Calculated properties

DFT (PBEsol) predicts that an isolated P adatom on Rh(100) (remark: the same calculation in r2SCAN+rVV10 missed its lab check on barriers) has a hopping diffusion barrier in the easiest direction of 1.466 eV.

r²SCAN on HSE06 geometries predicts that the Mg(Zr)–C(O) complex in baddeleyite (ZrO2) (charge +1, spin 1/2, on the O site with 3 Zr at a mean 2.09 Å, about C1 symmetry, nucleus: Zr with 6 O at 2.02 to 2.33 Å and 1 C at 2.36 Å, 2.36 Å from the atom with the most spin) (remark: this charge is never the stable one; the isotropic part lacks core polarization; in a test radical the isotropic part was over 25% off the all-electron value) has an axial ⁹¹Zr hyperfine coupling b (A∥ = a + 2b) of -6.19 MHz.